Computed values

[SevenNet-0 (machine-learned potential)] Y3NiIn3Sn2 in P-62m, (10-10) surface, 6.5 Å film: specific surface energy = 0.77 J/m^2
[r2SCAN] cubic Ra2LuMoO6(110) in Fm-3m, slab thickness = 11.8 Å: specific surface energy = 1.33 J/m^2
[r2SCAN] monoclinic Bi3AsTe3(010) in P2_1/m, slab thickness = 8.6 Å (remark: doubtful: it includes the strain energy of another functional's geometry): specific surface energy = 0.23 J/m^2
[LDA] cubic SnF3(001) in Fm-3m, slab thickness = 8.7 Å (remark: doubtful: it includes the strain energy of another functional's geometry): specific surface energy = 0.16 J/m^2
[PBEsol] tetragonal SrMnSi(100) in P4/nmm, slab thickness = 7.9 Å: specific surface energy = 1.10 J/m^2
[WC] TiMnSb in P4/nmm, (001) surface, 12.1 Å film (remark: doubtful: it includes the strain energy of another functional's geometry): specific surface energy = 0.67 J/m^2
[r2SCAN] hexagonal Ru5Ni3(11-20) in P-6m2, slab thickness = 5.3 Å: specific surface energy = 3.08 J/m^2
[MS-PBEl] orthorhombic potassium monophosphide(100) in P2_12_12_1, slab thickness = 15.0 Å (remark: doubtful: it includes the strain energy of another functional's geometry): specific surface energy = 0.35 J/m^2